{"formula": "orthorhombic Sc3Ir", "sg": "#62", "xc": "DFT (r2SCAN)", "theoretical bandgap [eV]": 0.00}
{"formula": "cubic V6MnSi", "sg": "#200", "xc": "DFT (r2SCAN)", "formation energy per atom [eV per atom]": -0.29}
{"formula": "rhombohedral RbUBr6", "sg": "#148", "xc": "r2SCAN+rVV10", "formation energy per atom [eV per atom]": -1.62}
{"formula": "rhombohedral TbBiTe3", "sg": "#160", "xc": "r2SCAN+D4", "formation energy of a surface Te vacancy [eV]": 0.85}